| Compound | Symmetry | Case | Functional | Remark | Result |
|---|---|---|---|---|---|
| TiN(111), with a full layer of O in the places of the next N, and H on one O in three | - | C atom (in C4HF5, which has no bond to the surface; bonded to H and 2 C) of reacted hexafluorobutadiene (split into C4HF5 (with H from the slab, with no bond to the surface) and HF (with H from the slab, with no bond to the surface)), coverage 1.08 per nm² | r²SCAN on r²SCAN+rVV10 geometries | an idealized termination; other products may be lower | ground-state q$_{Bader}$(C) 0.34 e |
| 4H-SiC | P63mc | interstitial Si, 4H polytype, charge 0, on the Si site with 4 C at 1.89 to 1.90 Å, atom: C with 5 Si at 1.89 to 2.03 Å, 1.9 Å from the defect | r²SCAN | - | C Bader charge q (ground state) -2.81 e; shift in the QTAIM atomic charge of C from its value in the defect-free crystal -0.08 e |
| ($\bar{1}$11)-oriented monoclinic HfO$_2$ after surface hydroxylation (2.3 × 10¹⁴ terminal and 2.3 × 10¹⁴ bridging OH groups/cm²) | - | C atom (bonded to 2 H and 2 C; one of 2 alike) of intact adsorbed BuOH, surface concentration Γ = 0.76 nm⁻² | r²SCAN on r²SCAN+rVV10 geometries | - | ground-state q$_{Bader}$(C) 0.06 e; q$_{Bader}$(C) with the core hole (hole charge included) -1.06 e; adsorbate Bader electron gain in the core-hole state (overstates charge transfer) 0.10 |
| bare Ir(111) slab | - | C atom (in C9H15Pt; bonded to 3 H and Pt; C-Pt 2.04 Å; one of 2 alike) of the adsorbed product of the step Pt(MeCp)Me3 → C9H15Pt* + H* (Pt(MeCp)Me3 dissociates at a C-H bond of the ring's methyl), surface concentration Γ = 0.98 nm⁻² | r²SCAN on r²SCAN+rVV10 geometries | the product may have lower forms; a charge-transfer final state, so the main line may lie higher | q$_{Bader}$(C) with the core hole (hole charge included) -1.05 e; adsorbate Bader electron gain in the core-hole state (overstates charge transfer) 0.86 |
| clean (100)-oriented MgO surface | - | C atom (in C2H6N; bonded to 3 H and N; one of 2 alike) of the adsorbed product of the step SiMe3(NMe2) → SiMe3* + NMe2*, surface concentration Γ = 0.71 nm⁻² | r²SCAN on r²SCAN+rVV10 geometries | the product may have lower forms | ground-state q$_{Bader}$(C) 0.38 e; q$_{Bader}$(C) with the core hole (hole charge included) -0.75 e; adsorbate Bader electron gain in the core-hole state (overstates charge transfer) 0.11 |
| clean α-Al$_2$O$_3$(0001) | - | C atom (in C2H7Si; bonded to 3 H and Si; one of 2 alike) of reacted SiHMe3 (split into C2H7Si (on Al and O) and CH3 (on Al)), surface concentration Γ = 0.73 nm⁻² | r²SCAN on r²SCAN+rVV10 geometries | other products may be lower | ground-state q$_{Bader}$(C) -0.78 e; q$_{Bader}$(C) with the core hole (hole charge included) -1.43 e; adsorbate Bader electron gain in the core-hole state (overstates charge transfer) 0.12; range (max − min) of C 1s shifts over like atoms in the initial-state approximation 0.09 eV |
| SiO$_2$(101) (α-cristobalite, single SiOH: 4.9 nm⁻²) | - | C atom (in C8H19HfN2; bonded to 2 H, N and C; one of 3 alike) of the adsorbed product of the step O-Hf(NEt2)3* → O-Hf(NEt2)(NEtCHMe)* + HNEt2 (earlier: Hf(NEt2)4 binds at O-H and loses NEt2 as HNEt2), surface concentration Γ = 0.61 nm⁻² | r²SCAN on r²SCAN+rVV10 geometries | the product may have lower forms | ground-state q$_{Bader}$(C) 0.35 e; q$_{Bader}$(C) with the core hole (hole charge included) -0.73 e; adsorbate Bader electron gain in the core-hole state (overstates charge transfer) 0.11; range (max − min) of C 1s shifts over like atoms in the initial-state approximation 0.34 eV |
| clean (110)-oriented NiAl surface | - | C atom (bonded to 3 F and C; one of 2 alike) of intact adsorbed hexafluoroacetylacetone (enol), surface concentration Γ = 1.08 nm⁻² | r²SCAN on r²SCAN+rVV10 geometries | - | ground-state q$_{Bader}$(C) 1.83 e; q$_{Bader}$(C) with the core hole (hole charge included) 0.83 e; adsorbate Bader electron gain in the core-hole state (overstates charge transfer) 0.63; range (max − min) of C 1s shifts over like atoms in the initial-state approximation 0.17 eV |